Simulation summary

ωB97M-V//r2SCAN+rVV10 gives the ligand transfer F* + SiCl3(CH3) → Cl* + SiFCl2(CH3), which hands Cl to a top In atom (originally bonded to 3 O and 3 F) on surface-fluorinated bixbyite In2O3(111) (F coverage: 3.4 atoms/nm²) (1.78 nm² surface cell) (remark: not checked against measurements) a reaction energy (from the separated reactants to the separated products) of -0.93 eV, a reaction energy (from the separated reactants to the adsorbed products, before desorption) of -1.60 eV and a desorption energy of the gaseous product of 0.67 eV.